DFT results

According to LDA, a sheet of Ga4TeSeS2 (+1% biaxial strain in its plane) (remark: doubtful) has an IP of 5.7 eV. According to r2SCAN, a 2D sheet of cobalt chloride (CoCl₂) (uniaxial strain ε_yy = +2%, y in-plane and ⊥ shortest lattice vector) has an IP of 7.0 eV. At the r2SCAN level, a 2D sheet of Hf₂TeSeS₂ (+1% in-plane biaxial strain) shows an IP of 5.9 eV. At the PBEsol level, a sheet of WMoS2Se2 (+0.8% biaxial strain in its plane) (remark: doubtful) shows an IP of 5.3 eV. According to r2SCAN, a 2D sheet of CdTeMoO₆ has an IP of 8.3 eV. At the PBEsol level, a sheet of MoSTe (remark: doubtful) shows an IP of 5.9 eV. At the LDA level, a 2D sheet of Sb₂SeTe₂ (+2.4% in-plane biaxial strain) (remark: doubtful) shows an IP of 5.3 eV. At the PBE level, a 2D sheet of HfZrS₂Se₂ (remark: doubtful) shows an IP of 5.8 eV. At the PBEsol level, a 2D sheet of hafnium tin sulfide (HfSnS₄) shows an IP of 6.6 eV. At the PW91 level, a sheet of GeSe shows an IP of 4.6 eV. According to PBE+D3(BJ), a 2D sheet of Sn₃S₄Se₂ (uniaxial strain ε_yy = +1.5%, y in-plane and ⊥ shortest lattice vector) has an IP of 6.1 eV. At the PBE+D4 level, a 2D sheet of TlGaSSe (remark: doubtful) shows an IP of 5.0 eV. According to HSE06@PBE, a 2D sheet of calcium aluminum sulfide (CaAl₂S₄) has an IP of 6.0 eV. According to PBE, a 2D sheet of indium gallium sulfide (InGaS₂) (lattice parameters set to InGaSe₂ values) has an IP of 6.2 eV. At the LDA level, a 2D sheet of ScTeCl (uniaxial strain ε_xx = -1%, x ∥ shortest lattice vector) shows an IP of 7.0 eV. At the PBEsol level, a 2D sheet of indium scandium selenide (InScSe₃) (remark: doubtful) shows an IP of 5.9 eV. According to LDA, a 2D sheet of molybdenum selenide (MoSe₂) (+2% in-plane biaxial strain) has an IP of 5.7 eV. At the r2SCAN level, a 2D sheet of ZrSSe shows an IP of 6.2 eV. According to PBEsol, a 2D sheet of In₂SeS (uniaxial strain ε_yy = +1%, y in-plane and ⊥ shortest lattice vector) has an IP of 6.1 eV. At the PBEsol+D3 level, a 2D sheet of BiTeI (-0.75% in-plane biaxial strain) (remark: doubtful) shows an IP of 5.5 eV. At the PBEsol+D3(BJ) level, a 2D sheet of cadmium iodide (CdI₂) shows an IP of 6.2 eV. At the PBE0@PBE level, a 2D sheet of Ba₃SO₆ shows an IP of 6.0 eV. According to PBEsol, a sheet of HfZrSe4 (+1.2% uniaxial strain in its plane, at right angles to a shortest lattice vector) has an IP of 5.5 eV. According to r2SCAN, a sheet of Sc2SeTe2 has an IP of 5.7 eV. According to LDA, a 2D sheet of CdGeCl₆ has an IP of 7.9 eV. According to LDA, a sheet of PtAsF (+3% uniaxial strain in its plane, at right angles to a shortest lattice vector) (remark: doubtful) has an IP of 6.3 eV. According to PBEsol, a 2D sheet of aluminum sulfide (AlS) (lattice parameters set to GaS values) has an IP of 6.2 eV. According to PBEsol, a 2D sheet of indium telluride (InTe) (lattice parameters set to InSe values) has an IP of 4.8 eV. At the HSE06@PBE level, a 2D sheet of tungsten molybdenum telluride (WMoTe₄) shows an IP of 4.9 eV. At the PW91+SOC level, a 2D sheet of indium selenide (InSe) shows an IP of 5.4 eV. At the HSE06 level, a 2D sheet of tungsten molybdenum selenide (WMoSe₄) (uniaxial strain ε_yy = +3.6%, y in-plane and ⊥ shortest lattice vector) shows an IP of 5.7 eV. At the rSCAN level, a 2D sheet of indium gallium selenide (InGaSe₂) (remark: doubtful) shows an IP of 6.3 eV.